Task: estimate the DFT-PBEsol result for tetragonal Co-Pt-Al compound Co2PtAl3 in #123.
Answer: bulk elastic modulus 197 GPa

Task: estimate the PET-OMat-S (machine-learned potential) result for AgFe2GaTe4 in Aem2 (remark: not the ground state).
Answer: bulk elastic modulus 38 GPa

Task: estimate the DFT-PBEsol result for MgHfN2 in P3m1.
Answer: bulk elastic modulus 184 GPa

Q: What does PET-OMat-S (machine-learned potential) give for tetragonal Sr-Eu-Ag compound SrEu4Ag5 in #123 (in the unit cell of SrCa4Ag5)?
A: The bulk elastic modulus is 44 GPa.

Q: What does PET-OMAD-S (machine-learned potential) give for tetragonal In8As7Sb in #115?
A: The bulk elastic modulus is 51 GPa.

Q: What does HSE03 give for cubic niobium antimonide NbSb in #198?
A: The bulk elastic modulus is 151 GPa.

Task: estimate the SevenNet-l3i5 (machine-learned potential) result for tetragonal Cr-Au compound CrAu3 in #139.
Answer: bulk elastic modulus 118 GPa

Task: estimate the DFT-HSE06 result for orthorhombic scandium aluminum silicide Sc2AlSi2 in #71.
Answer: bulk elastic modulus 108 GPa

Q: What does PET-OMat-S (machine-learned potential) give for tetragonal W-Ni-Ag compound WNi4Ag3 in #139?
A: The bulk elastic modulus is 153 GPa.

Q: What does DFT-PBEsol give for rhombohedral sodium scandium bismuth oxide NaSc2BiO6 in #146?
A: The bulk elastic modulus is 122 GPa.

Task: estimate the PET-OMat-S (machine-learned potential) result for rhombohedral Sc-Ir compound Sc4Ir3 in #166.
Answer: bulk elastic modulus 127 GPa

Q: What does PET-OMat-S (machine-learned potential) give for triclinic potassium calcium titanium selenide K2CaTiSe4 in #2 (P-1 atomic arrangement)?
A: The bulk elastic modulus is 34 GPa.

Q: What does DFT-HSE06 give for orthorhombic calcium zinc oxide CaZn2O3 in #71 (in the unit cell of SrZn2O3)?
A: The bulk elastic modulus is 103 GPa.

Task: estimate the DFT-r2SCAN result for Sr2CoPt3Si4 in P-4m2.
Answer: bulk elastic modulus 116 GPa

Q: What does DFT-PBEsol give for hexagonal Rb-K-Na-Bi compound RbKNaBi in #186?
A: The bulk elastic modulus is 13 GPa.

Q: What does MACE-MPA-0 (machine-learned potential) give for triclinic palladium platinum nickel silicide PdPtNi2Si4 in #1 (ordered P1 structure with 67% unlike-atom pairs)?
A: The bulk elastic modulus is 166 GPa.